DFT results

Formula	Space group	Case	Method	Remark	Binding energy Eb between the vacancy and the S interstitial (zero-point vibrations omitted, positive if binding is favourable) [eV]	Binding energy Eb between the vacancy and the S interstitial (zero-point vibrations included, positive if binding is favourable) [eV]
tetragonal tungsten disilicide	I4/mmm, #139	one S atom captured by the Si monovacancy, S next to 5 W and 9 Si	r2SCAN	not checked against measurements	7.02	7.05